Calculated properties

| Compound | Case | Theory | Remark | Result |
|---|---|---|---|---|
| gaseous SnBr2I | name: dibromoiodotin | binary-encounter-Bethe (BEB) theory on Hartree-Fock orbitals with an ωB97M-V threshold | this method missed its lab check | maximum total electron ionization cross section σ_max 16.5 Å² |
| reaction CH* → C* + H* on Al/Cu-terminated θ-CuAl2(101) | - | RPBE//rev-vdW-DF2 | - | barrier height from the adsorbed reactant to the transition state 1.39 eV |
| S migration along the hcp Ru (202̄1)[12̄10] symmetric tilt GB | - | r2SCAN meta-GGA | this method missed its lab check | activation energy for diffusion along [12̄10] (including any defect formation energy) 2.19 eV; activation energy for diffusion along [101̄4̄] (including any defect formation energy) 4.12 eV; change in diffusion activation energy from bulk to boundary (direction of lowest activation energy) -0.80 eV; effective boundary activation energy with segregation, Qgb + E_seg, minus the bulk activation energy (lowest-Q direction) -2.39 eV |
| CC(O)CO(ads) → CC(C)O(ads) + O(ads) on the Ir(100) surface | - | rev-vdW-DF2 | - | d(C–O) at the transition state for the bond being cleaved 1.96 Å; ν‡ (magnitude of the imaginary frequency, fixed slab) 384 1/cm; total net Bader charge of the adsorbed species in the TS geometry -1.17 e; ZPE correction to Ea,fwd -0.04 eV |
| β-Si₃N₄(0001) surface with 6.0 NH₂/nm² and 6.0 NH/nm² | reaction N-SiH(NH2)2* + NH3 → N-Si(NH2)3* + H2 (co-reactant's ligand exchange; following N-H* + SiH2Cl2 → N-SiH2Cl* + HCl and then N-SiH2Cl* + NH3 → N-SiH2(NH2)* + HCl and then N-SiH2(NH2)* + NH3 → N-SiH(NH2)2* + H2; the grafted Si is bonded to one NH of the surface), calculated in a cell of 1.50 square nanometers | transition-state theory on r2SCAN+rVV10 | this method missed its lab check on barriers; a higher saddle may lie on the way | log10 of the number of barrier crossings per second per free site from the gas at 1 Torr and 100 °C -14.8; log10 of the number of barrier crossings per second per free site from the gas at 1 Torr and 200 °C -11.3; log10 of the number of barrier crossings per second per free site from the gas at 1 Torr and 300 °C -9.0; log10 of the number of barrier crossings per second per free site from the gas at 1 Torr and 400 °C -7.4; lg(k/s⁻¹) for passage over the barrier from the adsorbed state at 100 °C -10.0; lg(k/s⁻¹) for passage over the barrier from the adsorbed state at 200 °C -5.6 |
| clean rhenium (0001) surface | ordered monolayer of the phosphonic acid C12H27O3P (R-PO(OH)2 → RPO3H* + ½ H2, R = dodecyl), Γ = 4.36 molecules nm⁻², 2/cell | optB88-vdW on rev-vdW-DF2 geometries | not checked against measurements; noisy by about 0.05 eV | work function of the bare surface 5.26 eV |
| α-cristobalite SiO₂ (101) slab, NH₂ coverage 4.9 nm⁻² | etch step (*O)3SiF + HF(g) → (*O)2SiF2 + *OH (HF breaking the Si-O back bond), computational cell spanning 1.63 nm² in the surface plane | transition-state theory on RPBE//r2SCAN+rVV10 | r2SCAN+rVV10 missed its lab check on barriers; the surface is metastable, as it has a lower form | decadic logarithm of the barrier-crossing frequency per vacant site in s⁻¹ from the gas at 1 Torr and 25 °C -16.9; decadic logarithm of the barrier-crossing frequency per vacant site in s⁻¹ from the gas at 1 Torr and 250 °C -8.6; decadic logarithm of the barrier-crossing frequency per vacant site in s⁻¹ from the gas at 1 Torr and 600 °C -4.1; log10 of the rate constant in s⁻¹ for passage from the adsorbed state through the TS at 25 °C -13.4; log10 of the rate constant in s⁻¹ for passage from the adsorbed state through the TS at 250 °C -2.4; log10 of the rate constant in s⁻¹ for passage from the adsorbed state through the TS at 600 °C 3.5 |
| bare (110)-oriented In₀.₅Ga₀.₅As substrate | etch step *AsH2 + *AsH → *As + AsH3(g) (AsH3 forming from AsH2 and a neighbouring AsH; once the site has reacted with 3 HBr), computational cell spanning 1.46 nm² in the surface plane | RPBE//r2SCAN+rVV10 | not checked against measurements; a better way to the gas may need less; the alloy is an ordered stand-in; the product's form varies between like surfaces | energy required to desorb the volatile reaction product -0.26 eV |
| amorphous In-Zn mixed oxide with a molar In-to-Zn ratio of 1:3 | O atom (neighbours Zn at 1.90 Å (which has 4 O), Zn at 1.95 Å (4 O), Zn at 1.97 Å (4 O), Zn at 2.05 Å (4 O)), non-defective cell, melt-quench realization 7, spectrum broadened by 1 eV, photon energies calibrated using the experimental ZnO peak | r2SCAN with half a core hole | not checked against measurements; a learned potential made the glass | oxygen K-edge photoabsorption cross section at peak 1 of 3 1.09 Mb; X-ray absorption cross-section σ at the 2nd of 3 O K-edge peaks 1.03 Mb; peak absorption cross section σ_peak at the oxygen K edge (3rd peak out of 3) 0.73 Mb |
| diamond cubic Si | Ga_{Si}–Te_{Si} pair, charge 0, spin 1/2, about C3v symmetry, nucleus: Si with 4 Si at 2.35 to 2.36 Å, 5.77 Å from the atom with the most spin, mean of 6 alike | DD-PBE0 on HSE06 geometries | the cell is far too small for this state; sensitive to the k-mesh | Voronoi atomic spin population ρ 0.006 electrons |
| amorphous In-Zn mixed oxide with a molar In-to-Zn ratio of 1:5 | O atom (bonded to 1 In and 3 Zn; 3.62 Å from the defect) at an O vacancy (charge 0; the missing O was bonded to 4 Zn; nearest metals Zn at 1.6 Å, Zn at 1.8 Å, Zn at 1.8 Å, Zn at 2.2 Å and Zn at 2.7 Å) | r2SCAN meta-GGA | such values missed their lab check; a learned potential made the glass; it may ionize in a larger cell | ¹⁷O quadrupolar coupling constant C_Q 2.54 MHz; η (EFG) 0.71 |
| the reaction Rh(acac)(cod)* → Rh(cyclo[CCH2CH2CHCHCH2CH2CH])(acac)* + H* on Rh(211) precovered with 1.1 acac per nm² | 1.78 nm² cell, acac: acetylacetonate, cod: 1,5-cyclooctadiene | r2SCAN+rVV10//rev-vdW-DF2 | the same calculation in rev-vdW-DF2 missed its lab check on clean surfaces' barriers; the clean surface was searched harder than the layer; the slab's lower magnetic state isn't used | change in apparent activation energy relative to the clean surface, both measured from the gas phase 0.06 eV |